When a nanosheet of NbCrSe₄ is calculated with LDA, the magnetization M is 0.39 μB/atom.